Q: What does a calculation of effective masses (r²SCAN on HSE06's structure, without spin-orbit coupling) give for CaSnN2 (space group R-3m)?
A: The minimum eigenvalue of the hole effective-mass tensor is 0.74 mₑ, the hole effective mass in the heaviest direction is 0.86 mₑ, the energy separation to the next band at the valence band maximum is 0.47 eV, the smallest vertical gap to the next band up among states near the conduction band edge is 2.20 eV, the closest approach in energy of the top valence band to the next lower band around the VBM is 0.00 eV and the larger of the average electron and hole effective masses in r2SCAN is 0.78 mₑ.

Task: estimate the r²SCAN+D4 result for Hg2UO4 (space group P2/m).
Answer: average volume per atom 18 Å3/atom

Q: What does DFT (r2SCAN) give for La2PBr2 (space group P-3m1)?
A: The resistivity ρ at 300 K is 50 uOhm cm.

Q: What does hybrid DFT (HSE06) give for Tl2MgSe4 (space group I-4)?
A: The calculated lowest direct bandgap is 1.32 eV.

Q: What does r²SCAN, from the optical spectrum give for TlTaS2 (space group P63/mmc)?
A: The plasma frequency ω_p of the free electrons is 4.25 eV.

Q: What does r²SCAN, for the best-conducting or the mean polarisation give for ZrNiAl (space group P-62m) (wavelength: 633, thickness: 10)?
A: The lowest plasmon energy (best-conducting or mean polarization) is 16.93 eV.

Task: estimate the HSE06+D3 result for NbSeBr (space group R3m).
Answer: net magnetization 0.0 μ_B/atom

Q: What does DFT (r2SCAN) give for LiHg2Tl (space group Fm-3m)?
A: The ρ is 10.69 g/cm³, the energy above the lowest-energy combination of other phases is 55 meV atom⁻¹, the cohesive energy E_c is 1.30 eV/atom and the electronic density of states at the Fermi level N(E_F) is 0.32 per eV per atom.